Sc2Ti3N4 [P-3m1] by LDA -> ΔE_f -2.03 eV/atom
MnLaMg2Ba [No. 123] by PBEsol+DMFT -> max. long-lived d moment (PM state) 2.201 μB, maximum equal-time d-shell moment 2.708 μB
stannite Cu2CdGeSe4 [I-42m], -1.5% biaxial strain in the (100) plane by PBEsol -> E_strain 2.187 meV per atom, mean in-plane normal stress in the tension-positive convention -1.005 GPa
Cu9MnNb2 [No. 123] by PBEsol (remark: not the ground state) -> lowest zone-centre optic mode frequency (negative when imaginary) -49.87 cm⁻¹